DFT results

* gaseous Mg(iPr)2⁺, doublet, cation of: diisopropylmagnesium: ωB97X-D3(BJ) Hirshfeld charge on Mg 0.71 e, least positive Hirshfeld charge on one isopropyl ligand 0.01 e, most positive Hirshfeld charge on one isopropyl ligand 0.28 e, Hirshfeld spin population on the Mg atom -0.01, lowest Hirshfeld spin population on one isopropyl ligand 0.30, highest Hirshfeld spin population on one isopropyl ligand 0.71